Simulation summary

LDA run on Mg3ZnO4 [Cm], Li substituting for Mg (site 1 of 3), 1 in 12 finished: total spin moment per cell = 0.960 μ_B, maximum spin magnetic moment on a single atom = 0.154 μ_B
AM05 run on Al3Ni2Sc [P63/mmc], substitutional Au on the Ni site, 1 out of 16 (remark: doubtful: it includes the strain energy of another functional's geometry) finished: ΔE_sub = 0.44 eV
PBEsol run on Sr4N2BrI [R-3m], neutral Sr vacancy (site 2 of 2), calculated in a cell of 32 atoms finished: total spin moment per cell = 2 μ_B, maximum spin magnetic moment on a single atom = 0.513 μ_B
HSE06 run on YSeF [P63/mmc], substitutional P on the Se site, 1 out of 8 finished: calculated energy gap between occupied and unoccupied states = 0.000 eV
MS-PBEl run on Al3Pt2Y [P6/mmm] finished: average DOS within approximately ±0.4 eV of the Fermi level = 0.382 states/eV per atom
BLYP+D3(BJ) run on Hg2Cd3Te5 [Cm], neutral Hg vacancy (site 1 of 2), vs. pure elements, 30 atoms/cell (remark: doubtful: it includes the strain energy of another functional's geometry) finished: ΔE_f = 1.63 eV
DD-r²SCANH run on LuCuO3 [Pnma] finished: calculated largest eigenvalue gap in the neighborhood of the Fermi level = 1.307 eV, calculated energy gap between occupied and unoccupied states = 1.307 eV
r2SCAN run on AuCuZn2 [Pmmn], Mn substituting for Cu, 1 in 8 finished: average DOS within approximately ±0.4 eV of the Fermi level = 0.278 states/eV per atom, spin polarization near the Fermi level = -4.52 %, total spin moment per cell = 3.954 μ_B, maximum spin magnetic moment on a single atom = 4.072 μ_B
SevenNet-0 (machine-learned potential) run on tetragonal Pb3O4, substitutional Ge on the Pb site (6-fold site), 1 out of 12 finished: ΔE_sub = -2.06 eV
PBEsol run on Pd2Ni5 [R-3m], Co substituting for Ni (site 1 of 3), 5% Co finished: average DOS within approximately ±0.4 eV of the Fermi level = 1.439 states/eV per atom, spin polarization near the Fermi level = -65.99 %, total spin moment per cell = 17 μ_B, maximum spin magnetic moment on a single atom = 1.931 μ_B
r²SCAN+SOC run on Hf2CN [P4/nmm], (110) surface, 4.6 Å film (remark: doubtful) finished: average DOS within approximately ±0.2 eV of the Fermi level = 0.335 states/eV per atom
PBEsol run on Pd2PtSn2 [Cmc21] finished: calculated bandgap energy = 0.00 eV